Computed values

Compound & Space group & System & Functional & Remark & Result \\
\hline
cubic Y2O3 & Ia-3 & Hf on Y's site next to a vacancy of O, in its lowest form at each charge & DD-r2SCAN & the supercell may bias an open shell's anisotropy; not checked against measurements & lower bound over defect orientations of the formation energy change per unit tensile biaxial strain in the (001) plane, defect charge 0 41 meV/%; max. slope of formation energy vs. (001) biaxial tensile strain across orientational variants of the defect, charge 0 52 meV/%; dE_f/dε for uniaxial stress ∥ [110] (ε > 0 in tension, q = 0, min. over orientations) -7 meV/%; highest slope of formation energy vs. tensile strain among defect orientations, uniaxial stress along [110], charge 0 46 meV/% \\
α-Al2O3 & - & fluorine–carbon complex (F_O–C_O), most stable geometry for each charge state & DD-r2SCAN & the spin is unsure; the supercell may bias an open shell's anisotropy; not checked against measurements & biaxial strain coefficient of the formation energy ((001) plane, tensile strain positive) in charge state +1, Fermi energy at the valence-band maximum -61 meV/%; minimum ∂E_form/∂ε over orientations, uniaxial tension along [100] with lateral relaxation, charge state +1, Fermi level at Ev -26 meV/%; maximum strain derivative of the defect formation energy over orientations, uniaxial tension along [100], charge state +1, Fermi level at the VBM -17 meV/% \\
ferroelectric orthorhombic HfO2 & - & tantalum–scandium complex (Ta_Hf–Sc_Hf), most stable geometry for each charge state & HSE06 & the supercell may bias an open shell's anisotropy; not checked against measurements & biaxial strain coefficient of the formation energy ((001) plane, tensile strain positive) in charge state -1, Fermi energy at the valence-band maximum 28 meV/%; strain sensitivity of the charged-state formation energy at the VBM, q = -1, uniaxial tensile stress along [100], signed per unit tensile strain 40 meV/% \\
β-Si3N4 & - & magnesium–magnesium complex (Mg_Si–Mg_Si), most stable geometry for each charge state & r2SCAN & the pair may not be bound; the supercell may bias an open shell's anisotropy; not checked against measurements & biaxial strain coefficient of the formation energy ((001) plane, tensile strain positive) in charge state -3, Fermi energy at the valence-band maximum -452 meV/%; minimum ∂E_form/∂ε over orientations, uniaxial tension along [100] with lateral relaxation, charge state -3, Fermi level at Ev -199 meV/%; maximum strain derivative of the defect formation energy over orientations, uniaxial tension along [100], charge state -3, Fermi level at the VBM -87 meV/% \\
tetragonal rutile tin(IV) oxide & - & Re dopant on a Sn site, in its lowest form at each charge & r2SCAN & the supercell may bias an open shell's anisotropy; not checked against measurements & biaxial strain coefficient of the formation energy, (001) plane, tensile strain positive, charge state q = 0 39 meV/%; strain coefficient of the formation energy for uniaxial stress along [100], tension positive, charge state q = 0 8 meV/% \\
α-quartz SiO2 & P3_221 & tin–nitrogen complex (Sn_Si–N_O), most stable geometry for each charge state & DD-r2SCAN & the supercell may bias an open shell's anisotropy; not checked against measurements & biaxial strain coefficient of the formation energy, (001) plane, tensile strain positive, charge state q = 0 -69 meV/%; dE_f/dε for uniaxial stress ∥ [100] (ε > 0 in tension, q = 0, min. over orientations) -60 meV/%; highest slope of formation energy vs. tensile strain among defect orientations, uniaxial stress along [100], charge 0 8 meV/% \\